{"compound": "a-HfO₂ with F coverage of 6.7 nm⁻²", "system": "surface Hf atom (bonded to 3 O and 3 F, and to P of the adsorbate; 2.7 Å below the adsorbate-free surface's top heavy atom) beside intact adsorbed PH3, adsorbate coverage of 0.84 per nm²", "method": "PBEsol ΔSCF on r²SCAN+rVV10 geometries", "remark": "its lab check passed, but had no case like this; one small patch, and a learned potential made the glass; the surface is metastable, as it has a lower form; a bond of the surface opens; less sure for a transition metal in a compound", "core-level Hf 4f7/2 binding-energy shift (relative to the substrate's own line) [eV]": 0.56}